Computed values

crystal & symmetry & case & theory & remark & result \\
\hline
rutile titanium(IV) oxide & - & Tc$_{\mathrm{Ti}}$, net magnetization 0 μB (q = +3), 1 μB (q = +2) & DD-r2SCAN & depends on the cell's size & mass-weighted displacement ΔQ between the charge states (+3/+2) 1.39 amu^½ Å; largest displacement of an atom between the charge states (+3/+2) 0.09 Å \\
bixbyite indium sesquioxide & - & Co$_{\mathrm{In}}$, 6-coordinate In site, mean In–O bond length 2.18 Å, spin-only moments 1 μB (charge +1) and 2 μB (charge 0), charge 0 in a higher-lying local minimum & HSE06 & a lower electronic state was found & mass-weighted displacement ΔQ between the charge states (+1/0) 2.28 amu^½ Å; largest displacement of an atom between the charge states (+1/0) 0.26 Å \\
α-quartz silicon(IV) oxide & P3$_{2}$21 & Zr$_{\mathrm{Si}}$–As$_{\mathrm{Si}}$ center, net magnetization 1 μB (q = 0), 0 μB (q = -1) & DD-r2SCAN & one charge is never the lowest (negative U) & mass-weighted displacement ΔQ between the charge states (0/-1) 6.38 amu^½ Å; largest displacement of an atom between the charge states (0/-1) 0.35 Å \\
wurtzite GaN & P63mc & Mg on Ga's site next to Zn on Ga's site, net spin 1 μB at charge -1 and 0 μB at charge -2 & HSE06 & the pair isn't bound at some charges & mass-weighted displacement ΔQ between the charge states (-1/-2) 1.49 amu^½ Å; largest displacement of an atom between the charge states (-1/-2) 0.10 Å \\
zinc-blende gallium monoarsenide & - & Ru$_{\mathrm{i}}$, net magnetization 0 μB (q = +2), 1 μB (q = +1) & HISS & - & mass-weighted displacement ΔQ between the charge states (+2/+1) 2.88 amu^½ Å; largest displacement of an atom between the charge states (+2/+1) 0.14 Å \\
zinc-blende indium monophosphide & - & In$_{\mathrm{P}}$, net magnetization 2 μB (q = 0), 1 μB (q = -1) & HSE06 & - & mass-weighted displacement ΔQ between the charge states (0/-1) 3.19 amu^½ Å; largest displacement of an atom between the charge states (0/-1) 0.15 Å \\
In vacancy near the interface of HfO$_{2}$ on In-terminated InAs(001) & - & 6.7 Å into the InAs from interface 2, the lower cation-terminated (001) face of InAs against HfO2, at a site bonded to 4 As & HSE06 & one site in one model; the defect moves or rebonds away from this site; this method missed its lab check; includes rebonding & mass-weighted displacement ΔQ between the charge states (+3/+1) 35.1 amu^½ Å \\
MgO & Fm-3m & C on O's site, net spin 2 μB at charge 0 and 1 μB at charge -1 & DD-r2SCAN & - & mass-weighted displacement ΔQ between the charge states (0/-1) 1.41 amu^½ Å; largest displacement of an atom between the charge states (0/-1) 0.10 Å \\
interstitial hydrogen near the interface between HfO$_{2}$ and Ge(001) & - & 7.0 Å into Ge from interface 1, upper Ge(001)/HfO$_{2}$ interface, 2 Ge bonds at q = +1, 1 Ge bonds at q = -1 & HSE06 & one site in one model; this method missed its lab check; includes rebonding & mass-weighted displacement ΔQ between the charge states (+1/-1) 8.9 amu^½ Å \\
Si2N2O & Cmc21 & O on N's site, net spin 0 μB at charge +1 and 1 μB at charge 0 & r2SCAN & one charge is never the lowest (negative U) & mass-weighted displacement ΔQ between the charge states (+1/0) 5.32 amu^½ Å; largest displacement of an atom between the charge states (+1/0) 0.91 Å \\
O vacancy near the a-HfO$_{2}$/monolayer-WS$_{2}$ interface & - & 5.2 Å from interface 1 in a-HfO$_{2}$, coordinated by 4 Hf & HSE06+D3(BJ) & one site in one model; one charge is only metastable; this method missed its lab check & mass-weighted displacement ΔQ between the charge states (+1/0) 4.9 amu^½ Å \\
monoclinic hafnium dioxide & - & V$_{\mathrm{O}}$–Mg$_{\mathrm{Hf}}$ center, 3-coordinate O site, mean O–Hf bond length 2.08 Å, spin-only moments 1 μB (charge -1) and 0 μB (charge -2), charge -2 in a higher-lying local minimum & HISS & - & mass-weighted displacement ΔQ between the charge states (-1/-2) 2.90 amu^½ Å; largest displacement of an atom between the charge states (-1/-2) 0.16 Å \\
wurtzite aluminium nitride & P6$_{3}$mc & O$_{\mathrm{i}}$, net magnetization 0 μB (q = 0), 1 μB (q = -1) & HISS & one charge is never the lowest (negative U) & mass-weighted displacement ΔQ between the charge states (0/-1) 4.50 amu^½ Å; largest displacement of an atom between the charge states (0/-1) 0.82 Å \\
interstitial H near the interface of amorphous Al2O3 on monolayer MoS2 & - & 0.4 Å into the monolayer MoS2 from interface 1, bonded to 1 O at charge +1, bonded to 1 S at charge -1 & HSE06+D3(BJ) & one site in one model; a metastable level; includes a wider rearrangement of the stack; this method missed its lab check; includes rebonding & mass-weighted displacement ΔQ between the charge states (0/-1) 5.0 amu^½ Å \\
Ga on Hf's site near the interface of amorphous HfO2 on amorphous InGaZnO4 & - & 1.7 Å into the amorphous HfO2 from interface 2, at a site bonded to 6 O & HSE06 & one site in one model; involves a charge at which the stack's own anions bond to each other; this method missed its lab check; includes rebonding & mass-weighted displacement ΔQ between the charge states (+1/-1) 11.8 amu^½ Å \\
molybdenite (molybdenum(IV) sulfide) & P6$_{3}$/mmc & V$_{\mathrm{S}}$, net magnetization 0 μB (q = 0), 1 μB (q = -1) & HISS & may be a broken-symmetry spin state & mass-weighted displacement ΔQ between the charge states (0/-1) 1.70 amu^½ Å; largest displacement of an atom between the charge states (0/-1) 0.09 Å \\
beta-gallia & - & H$_{\mathrm{i}}$–S$_{\mathrm{O}}$ center, O site with Ga coordination number 3 and average bond distance 1.91 Å, supercell moment 0 μB for charge +3, 1 μB for charge +2 & HSE06 & one charge is never the lowest (negative U); the pair isn't bound at some charges & mass-weighted displacement ΔQ between the charge states (+3/+2) 5.91 amu^½ Å; largest displacement of an atom between the charge states (+3/+2) 0.85 Å \\
indium gallium zinc oxide (InGaZnO$_{4}$) & P2/m & Li$_{\mathrm{Zn}}$–Li$_{\mathrm{Zn}}$ center, cation-ordered structure, total magnetic moment 0 μB for q = 0 and 1 μB for q = -1, metastable configuration at q = -1 & HISS & - & mass-weighted displacement ΔQ between the charge states (0/-1) 7.50 amu^½ Å; largest displacement of an atom between the charge states (0/-1) 1.25 Å \\
B4 zinc monoxide & - & V$_{\mathrm{O}}$–Ag$_{\mathrm{Zn}}$ center, net magnetization 1 μB (q = +2), 0 μB (q = +1) & HISS & - & mass-weighted displacement ΔQ between the charge states (+2/+1) 6.15 amu^½ Å; largest displacement of an atom between the charge states (+2/+1) 0.52 Å \\
hexagonal lanthanum(III) oxide & P$\bar{3}$m1 & Sr$_{\mathrm{La}}$, net magnetization 1 μB (q = 0), 0 μB (q = -1) & HISS & the same atoms are lower as another defect & mass-weighted displacement ΔQ between the charge states (0/-1) 3.66 amu^½ Å; largest displacement of an atom between the charge states (0/-1) 0.12 Å \\
4H-carborundum & - & V$_{\mathrm{Si}}$–C$_{\mathrm{Si}}$ center, hk configuration on Si sites, total magnetic moment 3 μ_B for q = -1 and 2 μ_B for q = -2 & DD-r2SCAN & the spin is unsure & mass-weighted displacement ΔQ between the charge states (-1/-2) 0.71 amu^½ Å; largest displacement of an atom between the charge states (-1/-2) 0.05 Å \\
ordered Hf$_{0.5}$Zr$_{0.5}$O$_{2}$ & Pc & N$_{\mathrm{O}}$, O position, neighbour shell 2 Hf + 2 Zr averaging 2.19 Å, spin moment 0 μB at q = +5, 1 μB at q = +4, metastable at q = +5 & DD-r2SCAN & it has rearranged away from the named sites; one charge is never the lowest (negative U); an unsure charge correction; a lower structure may be missing & mass-weighted displacement ΔQ between the charge states (+5/+4) 2.97 amu^½ Å; largest displacement of an atom between the charge states (+5/+4) 0.19 Å \\
diamond cubic Si & Fd-3m & N on Si's site next to interstitial Ni, net spin 0 μB at charge +1 and 1 μB at charge 0, in a metastable form at charge 0 & HISS & - & mass-weighted displacement ΔQ between the charge states (+1/0) 3.28 amu^½ Å; largest displacement of an atom between the charge states (+1/0) 0.30 Å \\
cubic zinc(II) sulfide & - & Au$_{\mathrm{Zn}}$, net magnetization 2 μB (q = +1), 1 μB (q = 0) & HISS & - & mass-weighted displacement ΔQ between the charge states (+1/0) 2.14 amu^½ Å; largest displacement of an atom between the charge states (+1/0) 0.09 Å \\
diamond (carbon) & - & V$_{\mathrm{C}}$–Mg$_{\mathrm{C}}$ center, net magnetization 3 μB (q = -1), 2 μB (q = -2) & HSE06 & the spin is unsure & mass-weighted displacement ΔQ between the charge states (-1/-2) 0.40 amu^½ Å; largest displacement of an atom between the charge states (-1/-2) 0.04 Å \\
cubic boron nitride & - & Cr$_{\mathrm{B}}$, net magnetization 2 μB (q = +1), 3 μB (q = 0) & DD-r2SCAN & - & mass-weighted displacement ΔQ between the charge states (+1/0) 1.10 amu^½ Å; largest displacement of an atom between the charge states (+1/0) 0.12 Å \\
alpha-Al2O3 & R-3c & Y on Al's site next to a vacancy of O, net spin 0 μB at charge +2 and 1 μB at charge +1, in a metastable form at charge +2 & HSE06 & - & mass-weighted displacement ΔQ between the charge states (+2/+1) 1.64 amu^½ Å; largest displacement of an atom between the charge states (+2/+1) 0.18 Å \\
zinc-blende GaP & F-43m & Pt on Ga's site, net spin 0 μB at charge -1 and 1 μB at charge -2 & DD-r2SCAN & the spin is unsure & mass-weighted displacement ΔQ between the charge states (-1/-2) 4.26 amu^½ Å; largest displacement of an atom between the charge states (-1/-2) 0.20 Å \\
tetragonal rutile tin(IV) oxide & - & Pt$_{\mathrm{Sn}}$, net magnetization 1 μB (q = +1), 0 μB (q = 0) & HISS & - & mass-weighted displacement ΔQ between the charge states (+1/0) 1.23 amu^½ Å; largest displacement of an atom between the charge states (+1/0) 0.09 Å \\
hafnon (hafnium(IV) silicate) & - & Zn$_{\mathrm{Hf}}$, net magnetization 1 μB (q = -1), 0 μB (q = -2) & DD-r2SCAN & one charge is never the lowest (negative U) & mass-weighted displacement ΔQ between the charge states (-1/-2) 3.09 amu^½ Å; largest displacement of an atom between the charge states (-1/-2) 0.20 Å \\
β-trisilicon tetranitride & - & Ti$_{\mathrm{Si}}$–C$_{\mathrm{Si}}$ center, total magnetic moment 1 μB for q = -1 and 0 μB for q = -2, metastable configuration at q = -2 & HISS & it has rearranged away from the named sites & mass-weighted displacement ΔQ between the charge states (-1/-2) 5.39 amu^½ Å; largest displacement of an atom between the charge states (-1/-2) 0.64 Å \\
N_O substitutional defect near the Al$_{2}$O$_{3}$/Al$_{0.25}$Ga$_{0.75}$N(0001) interface & - & a-Al$_{2}$O$_{3}$/Al$_{0.25}$Ga$_{0.75}$N(000$\bar{1}$) N-face, interface 2, 2.9 Å into the a-Al$_{2}$O$_{3}$, site bonded to 3 Al & HSE06 & one site in one model; not converged with the cell's size; its depth differs with its charge; this method missed its lab check; includes rebonding & mass-weighted displacement ΔQ between the charge states (+2/0) 11.6 amu^½ Å \\